At the BLYP level, a sheet of TiOCl shows an electron work function of 4.85 eV.
According to DFT (r2SCAN), an isolated sheet of ScGeGaTe4 (remark: doubtful) has an electron work function of 5.17 eV.
At the DFT-PBE level, an isolated sheet of ZrSeTe (cell parameters taken from MoSeTe) shows an electron work function of 4.57 eV.
According to DFT-PBEsol, an isolated sheet of TiSnSe4 has an electron work function of 5.77 eV.
At the DFT-PBE level, an isolated sheet of NiSBr (uniaxial strain ε_xx = +6%, x ∥ shortest lattice vector) shows an electron work function of 5.39 eV.
According to DFT (r2SCAN), an isolated sheet of TaWSe4 has an electron work function of 5.45 eV.
At the DFT-PBEsol level, a sheet of MoSnSe4 (on the lattice of VSnSe4) shows an electron work function of 5.11 eV.
At the DFT-PBE level, a sheet of TaWTe4 shows an electron work function of 4.28 eV.
At the DFT (r2SCAN) level, an isolated sheet of InSbTe3 shows an electron work function of 5.28 eV.
At the HSE03 level, a sheet of TiSeTe (remark: doubtful: this k-mesh is coarse for a metal) shows an electron work function of 4.73 eV.
According to DFT-PBE, an isolated sheet of MoReSe4 (cell parameters taken from MoReS4) has an electron work function of 4.21 eV.
According to DFT-PBEsol, a sheet of WPt2O6 has an electron work function of 7.09 eV.
At the DFT-PBE level, an isolated sheet of NbSe2 shows an electron work function of 4.90 eV.
At the PBE+D3(BJ) level, a sheet of Ti4SSeTe6 shows an electron work function of 4.85 eV.
According to DFT-PBE, a sheet of ZrTiSe4 has an electron work function of 5.49 eV.
At the DFT-PBE level, a sheet of SnCdSeTe (on the lattice of SnGeSeTe) (remark: doubtful) shows an electron work function of 3.82 eV.